DFT results

In2GaN3 (P-3m1), -0.75% uniaxial strain along [0001] by DFT-r2SCAN (remark: without LO-TO splitting) → top optical phonon 589 cm⁻¹
In₃Al₂Sb₅ (#160) by DFT-r2SCAN (remark: without LO-TO splitting) → top optical phonon 318 cm⁻¹
ThSi2-type YSi₂, (110) plane strained biaxially by -1.5% by optB88-vdW → density of states within about 0.2 eV of the Fermi level 0.386 states/eV per atom, energy relative to the unstrained cell 5.107 meV/atom, mean in-plane stress, positive in tension -2.819 GPa
FePd₂Cu (#123), -0.75% strain applied along the [001] axis by DFT-r2SCAN → lattice constant a 2.775 Å, lattice constant c 7.017 Å, density 10.21 g/cm³, mean distance to the nearest neighbour 2.630 Å, shortest distance from Cu to its first shell of neighbours 2.627 Å, longest distance from Cu to its first shell of neighbours 2.775 Å
TiHf₄AlC₂ (#187) by DFT-PBEsol → calculated band gap 0.0 eV
AlGa₃P₄ (#156), under +5.4% shear between [0001] and [11̄00] by DFT-HSE06 → calculated band gap 2.0 eV
BaSrAg₂Te₂F₂ (#99) by DFT-PBEsol → hole mass (harmonic mean over directions) 0.430 m_e, shear modulus (Hill average) 20.64 GPa, Young's modulus (Hill average) 54.52 GPa, elastic constant C11 94.10 GPa, elastic constant C12 31.01 GPa
In4AlN5 (Imm2) by DFT-HSE06 → volume 14 Å³ per atom
RbLuTe2 (P63/mmc) by DFT-PBEsol → bulk modulus 31 GPa
FeGa₂S₄ (#111) by optB88-vdW (remark: not the ground state) → calculated band gap 0.0 eV
Mg₄Zn₂S₃Se₃ (#156) by DFT-PBEsol → hole mass (harmonic mean over directions) 0.525 m_e, shear modulus (Hill average) 18.73 GPa, Young's modulus (Hill average) 50.65 GPa, elastic constant C11 84.07 GPa, elastic constant C12 45.57 GPa
La2Ru3Mn (R-3m) by SevenNet-l3i5 (machine-learned potential) (remark: without LO-TO splitting) → top optical phonon 149 cm⁻¹
Pd₇Zn (#225) by GFN1-xTB (tight binding) → volume 16 Å³ per atom
In₃GaSe₂S₂ (#8), 1.5 GPa by rVV10 → calculated band gap 0.7 eV
Ni₃Ge (#194), ε = +2.4% along [11̄00], all other strain components zero by DFT-PBEsol → density of states within about 0.2 eV of the Fermi level 0.686 states/eV per atom, energy relative to the unstrained cell 6.244 meV/atom, uniaxial stress, positive in tension 7.371 GPa
Ga₃AlAs₂Sb₂ (#25), (100) plane strained biaxially by -0.8% by DFT-HSE06 (remark: without LO-TO splitting) → top optical phonon 362 cm⁻¹